{"compound": "alpha-cristobalite SiO2 (101) surface carrying 4.9 × 10¹⁴ single silanols/cm²", "system": "band of the O-H stretch of weakly hydrogen-bonded OH bonded to Si (one mode per cell) at the reacting site before the step O-Ru(C5H5)* + H2O + H2O → O-Ru(OH)* + CpH + H2O (earlier: RuCp2 binds at O-H and loses Cp as CpH), supercell cross-section 1.6 nm²", "method": "DFT (PBEsol)", "remark": "such values missed their lab check in r2SCAN+rVV10", "harmonic wavenumber [cm-1]": 3468}
{"compound": "Si(100)-(2×1):H with one H bonded to each Si of every dimer", "system": "band of the bend of CH bonded to two C and Ru (the 4th highest in wavenumber of 5 such; 4 modes per cell) at the reacting site after the step Si-H* + Ru(EtCp)(dmpd) → Si-Ru(EtCp)* + Hdmpd (dmpd = 2,4-dimethylpentadienyl), supercell cross-section 1.2 nm²", "method": "rev-vdW-DF2", "remark": "the product may have lower forms", "harmonic wavenumber (intensity-weighted mean) [cm-1]": 845}